Computed values

Task: estimate the r2SCAN result for LiLaPH in P4/nmm.
Answer: volume per atom 16.9 Å3/atom

Task: estimate the r²SCAN+U result for Mn$_6$O$_{11}$F in Amm2.
Answer: volume per atom 9.5 Å3/atom

Task: estimate the r2SCAN result for Mg2Pd2Zn3 in C2/m.
Answer: volume per atom 15.2 Å3/atom

Q: What does r2SCAN give for Zr$_2$Ti$_3$Co$_2$ in C2/m?
A: The volume per atom is 16.7 Å3/atom.

Q: What does r2SCAN give for Ba$_2$IrIn$_6$ in P-3m1?
A: The volume per atom is 28.2 Å3/atom.

Task: estimate the r2SCAN result for La6FeSn2 in P-62m.
Answer: volume per atom 31.8 Å3/atom

Q: What does r2SCAN give for CoTi$_3$S$_6$ in P6$_3$22?
A: The volume per atom is 17.2 Å3/atom.

Task: estimate the r2SCAN result for CaLaZnIn in F-43m.
Answer: volume per atom 27.9 Å3/atom